Simulation summary

crystal	space group	theory	absorption of a small sphere in water (400 to 700 nm) [μm²/μm³]	absorption of a small sphere in water (700 to 1350 nm) [μm²/μm³]
Hf3 Ru2 Zn1	No. 123	r2SCAN	13	3.3
Hf4 N1 O1	No. 14	r2SCAN	17	6.5
Al1 Ca1 In1 La1	No. 216	r2SCAN	15	5.1
Au1 In4 Ir2	No. 166	r2SCAN	17	5.6
Ge2 Pt5	No. 15	r2SCAN	14	3.8
VPd2Au2	I4/mmm	r2SCAN	16	4.2
Bi1 Pd2	No. 63	r2SCAN	15	4.6
Sb1 Se2 Y3	No. 71	r2SCAN+rVV10	14	26
Ir5 Ni1 S8	No. 216	r2SCAN	11	11
Ga2 H1 Ni6	No. 225	r2SCAN	19	2.4
Cu1 La2 Zn3	No. 25	r2SCAN	28	4.3
H2 N3 Ti5	No. 166	r2SCAN	17	4.5
Al2 Cr1 Ir1	No. 225	r2SCAN	14	7.6
C20H28AuS6	No. 2	r2SCAN+rVV10	0.71	3.3
ScHfCS	P-3m1	r2SCAN	15	9.6
K2 S1 Sb2 Sc2	No. 139	r2SCAN+rVV10	13	4.0
Al5 La1 Zn2	No. 71	r2SCAN	9.1	3.2
Co12 Mg2 P7	No. 174	r2SCAN	15	4.1
Ga4 Mg1 Sc1	No. 71	r2SCAN	9.1	3.4
Cu1 Ni5 Zn4	No. 123	r2SCAN	26	4.9
Ag1 Cu8 Se6	No. 148	r2SCAN	11	12
Ni1 Pd4 Zn3	No. 123	r2SCAN	19	5.2
Pd9 Sc5 Si7	No. 174	r2SCAN	16	3.9
La6 S1 Si2 Te3	No. 12	r2SCAN+rVV10	14	8.6